Calculated properties

According to PBEsol ΔSCF on r2SCAN+rVV10 geometries, a Si atom (bonded to 4 Cl, and to N of the surface) of intact adsorbed SiCl4 on β-Si3N4(0001) surface with 6.0 NH2 and 6.0 NH groups per nm² (coverage = 0.67/nm2) (remark: not checked against measurements) has a Si 2p3/2 XPS peak shift in binding energy, referenced to Si with 4 bonded Cl neighbours in SiCl4 vapour of -2.89 eV.
At the r2SCAN+rVV10 level, the reaction Al(hfac)3* + 3 H* (on O) → Al vacancy holding 3 H + Al(hfac)3(g) at a top Al atom (originally bonded to 3 O) on bare α-Al2O3(0001) (1.37 nm² cell) (remark: not checked against measurements; a state may be metastable; crowded by its periodic images) shows a desorption energy (E_des) of the etch product of 4.84 eV.
At the PBEsol ΔSCF on r2SCAN+rVV10 geometries level, an N atom (in C6H18N3Sn; bonded to 2 C and Sn, and to Ru of the surface) of reacted Sn(NMe2)4 (split into C6H18N3Sn (on Ru) and C2H7N (with H from the slab, with no bond to the surface)) on H/Ru(0001) (1 ML, fcc hollow) (coverage = 0.99/nm2) (remark: not checked against measurements; other products may be lower) shows a N 1s BE shift vs. N bonded to 2 C and Sn in Sn(NMe2)4(g) (WF of adsorbate-free surface added) of -0.73 eV.
According to RPBE, F at the coincidence interface of Rh(111) with Ti-terminated TiN(111) (one solute atom per 1.00 nm², matched at 16:13 surface cells, rotated by 13.9°, TiN strained by -0.4% and -0.4%) (remark: not checked against measurements; an idealized interface, with no sites tried inside the TiN) has a minimum segregation energy over all sites, relative to a substitutional site in bulk Rh (negative if bound) of -2.03 eV.
At the rev-vdW-DF2 level, the Al-terminated Al3Ti(110) slab with C substituted at one Al site 5.4 Å below the surface (structural relaxation displaces carbon from the site) (remark: this method missed its lab check on pure metals) shows a formation energy of substitutional C at the Al site with respect to CH4(g) − 2 H2(g) and Al(s) of 3.37 eV.
According to ωB97M-V//PBE0-D3(BJ), the gas-phase reaction WOCl4(NHMe2) → WOCl4 + HNMe2 (remark: this method missed its lab check) has a bond dissociation enthalpy (BDE) at 298 K of 103.9 kJ/mol, a Gibbs free energy of reaction at 298 K and 1 bar of 52 kJ/mol, a Gibbs free energy of reaction at 500 K and 1 bar of 17 kJ/mol and a Gibbs free energy of reaction at 700 K and 1 bar of -17 kJ/mol.
At the PBEsol at r2SCAN's lattice level, C on O's site next to interstitial H in HfZrO4 (Pc) (polar orthorhombic phase, Hf and Zr in alternate (001) planes, charge -3, at a 4-fold site of O, C1 symmetry, local vibrational mode: the 3rd highest of 4) (remark: the structure may be metastable in r2SCAN) shows a vibrational frequency in the harmonic approximation of 1004 cm-1.
According to B2GP-PLYP-D3(BJ)//ωB97X-D3(BJ), gaseous RuOCl2 (name: dichlorooxoruthenium) (remark: not checked against measurements) has an E(neutral) − E(anion) at the anion's equilibrium geometry of 3.05 eV.
According to rev-vdW-DF2//r2SCAN+rVV10, the reaction [C6H5N]H* + Hf(MeCp)2Me(OMe) → [C6H5N]Hf(MeCp)2(OMe)* + CH4 (Hf(MeCp)2Me(OMe) = methoxo(methyl)bis(methylcyclopentadienyl)hafnium) at a full inhibitor layer of aniline (bound by aniline → C6H6N* + ½ H2; 2.0 per nm²) on clean (110) facet of W (in-plane cell area 1.48 nm²) (remark: not checked against measurements; a spectator ligand has slipped on or left its metal) has a transition-state energy relative to the separated reactants of 0.49 eV and an activation barrier relative to the adsorbed state of 1.42 eV.
At the PBEsol level, the tetragonal polymorph of Hf0.5Zr0.5O2 (P42/nmc) (epitaxially strained to the (101) plane of the polar phase at +3% biaxial strain, in its own lowest-energy orientation, single Hf16Zr16O64 SQS) (remark: not checked against measurements; the tetragonal cell is distorted, and is tetragonal only on average) shows a shortest pseudocubic lattice parameter of 5.046 angstrom, an intermediate pseudocubic lattice constant of 5.185 angstrom and a maximum pseudocubic lattice parameter of 5.194 angstrom.
According to PBEsol, perovskite BaTiO3 with 1 Ca for Ti and 1 O vacancy in 8 formula units (lowest arrangement found, stress-free, space group P1, pseudocubic axes a ≤ b ≤ c) (remark: not checked against measurements; a lower form of the perovskite cell exists; functionals give different space groups) has an a-axis lattice constant of 3.946 angstrom, a lattice parameter b of 4.097 angstrom, a cell parameter along the c axis of 4.130 angstrom, a formula-unit volume of 66.77 Å³ and a mean octahedron–anion–octahedron bond angle of 169.6 degrees.
At the ωB97M-V//ωB97X-D3(BJ) level, the gas-phase dissociation MoO2Cl(NMe2)⁺ → MoO2(NMe2)⁺ + Cl (remark: not checked against measurements) shows a ΔE_diss(0 K) of 3.26 eV.
According to harmonic transition-state theory on rev-vdW-DF2, the reaction Al(CH3CH(CH2)CH3)2(EtCp)* → Al(CH3CH(CH2)CH3)(EtCp)* + CH3CH(CH2)CH3* on Al/Co-terminated CoAl(110) (remark: this method missed its lab check on barriers; the program warned about an electronic state) has a log10 of the rate constant of the forward reaction in s⁻¹ at 200 °C of 9.7, a log10 of the rate constant of the forward reaction in s⁻¹ at 300 °C of 10.2, a log10 of the rate constant of the forward reaction in s⁻¹ at 400 °C of 10.5, a log10 of the site-normalized backward rate constant in s⁻¹ at unit coverages, 300 °C of 4.6 and a log10 γ at 300 °C, γ = reaction probability per gas-surface collision of 0.0.
According to r2SCAN, Te on Si's site next to interstitial F in diamond cubic Si (Fd-3m) (charge +1, C3v symmetry, atom: the defect's F, with 1 Si as neighbours) has a highest single-atom vibrational wavenumber with all other atoms frozen of 505 cm-1, a ν̃_E (intermediate-stiffness axis, all other atoms fixed) of 267 cm-1 and an Einstein-oscillator wavenumber ν̃_E for one atom vibrating along its axis of smallest force constant in an otherwise rigid lattice of 265 cm-1.
At the ωB97M-V/C-PCM//B3LYP-D4 level, the aqueous cleavage of the Si-N bond of Si(NH2)3-N(CH3)2 (a cluster model of SiCN) by F⁻ (3 further explicit waters, etchant at 1 mol/L, associative path) (remark: this method missed its lab check; the change with temperature is unreliable; ωB97M-V's Si-N barriers are far below those from measured etch rates) shows a common logarithm of the transition-state theory (TST) rate per bond per second in 1 molar etchant at 80 °C of -0.3.
According to scalar-relativistic Hartree-Fock, an isolated pair of neutral Ca and Lu atoms (lowest electronic state found, classical scattering by the repulsive part of the potential, by centre-of-mass energy) (remark: not checked against measurements) has a σm at 100 eV of 4.49 Å², a σm at 300 eV of 2.65 Å², a σm at 1000 eV of 1.41 Å² and a σm at 3000 eV of 0.738 Å².